Computed values

At the DFT (r2SCAN) level, H in an interstitial position next to Be at the Al position in wurtzite AlN (q = 0, C3v) shows a bond length H-N (at the defect) of 1.013 Å, a distance H···N (to the nearest acceptor that the defect's H faces) of 2.45 Å, a mean distance from Be to 3 N neighbours (for the defect's Be) of 1.721 Å and a net spin moment of 0 μB.